DFT results

amorphous Ga₂O₃ (a-Ga₂O₃), O atom (bonded to 3 Ga; 3.09 Å from the defect) at an O vacancy holding one H (charge -1; as H on metal; the missing O was bonded to 3 Ga; nearest metals Ga at 1.1 Å, Ga at 1.6 Å, Ga at 2.5 Å, Ga at 3.1 Å and Ga at 3.4 Å) by LAK on r2SCAN geometries (remark: such values missed their lab check; a learned potential made the glass; metals trap two of the electrons, and in HSE06 such forms are almost never as stable as charge +1) => quadrupole coupling C_Q of ¹⁷O 5.33 MHz